DFT results

r²SCAN run on B4C [Cm], interstitial Si (remark: the guest may have taken a host atom's site) finished: distance from the Si atom to its nearest neighbour, B (charge 0) = 1.85 Å, distance from the Si atom to its nearest neighbour, B (charge -2) = 1.83 Å
r²SCAN run on cubic BAs [F-43m, no. 216], Si interstitial defect finished: distance from the Si atom to its nearest neighbour, B (charge 0) = 1.89 Å, distance from the Si atom to its nearest neighbour, B (charge -1) = 1.95 Å